First-principles data

Calculations on Bi2CdO4 (P-1, triclinic) with r2SCAN meta-GGA yield a net spin moment of 0.00 μB per atom. With r2SCAN meta-GGA, we obtain for Zr3AlO (Cmcm, orthorhombic) a calculated E_gap of 0.00 eV. Calculations on Ga8As7N (F-43m, cubic) with r2SCAN meta-GGA yield a minimum anti-site pair energy of 2.10 eV. With HSEsol, we obtain for CdZnSe2 (P-4m2, tetragonal) a net spin moment of 0.00 μB per atom. Calculations on AcAl12 (I4/mmm, tetragonal) with r2SCAN meta-GGA yield a mass density of 3.89 g cm⁻³, an energy relative to the most stable decomposition products of 28 meV atom⁻¹, a cohesive energy (E_coh) of 3.70 eV atom⁻¹ and a density of states at the Fermi level of 0.39 per eV per atom. Calculations on the ScIr7(111) surface (Fm-3m, cubic) with r2SCAN meta-GGA yield a H2O adsorption energy (r2SCAN) of -1.00 eV, a NH3 adsorption energy (r2SCAN) of -1.23 eV and a H2O adsorption energy minus NH3 adsorption energy with the r2SCAN meta-GGA functional of 0.232 eV. With DFT (PBEsol), we obtain for Sr3CuZr4(AsO4)8 (P1, triclinic) a G-modulus of 30 GPa and a Young's modulus E of 75 GPa. With r²SCAN+rVV10, we obtain for the ScZr2Si2(100) surface (P4/mbm, tetragonal) a specific surface energy of 2.09 J/m2. Calculations on Mg15HgC8 (F-43m, cubic) with r²SCANh yield a net spin moment of 0.00 μB per atom. Calculations on the Sm2CuIn3(0001) surface (P3m1, trigonal) with r2SCAN meta-GGA yield a specific surface energy of 1.16 J/m2. Calculations on the Y5Te3(010) surface (Pnma, orthorhombic) with r2SCAN meta-GGA yield a specific surface energy of 0.64 J/m2. Calculations on BaAl4 (I4/mmm, tetragonal) (face: (0 0 1)) with r2SCAN meta-GGA yield a (001) surface energy (lowest-energy termination) of 0.45 J/m2 and a work function of the most stable (001) termination of 2.00 eV.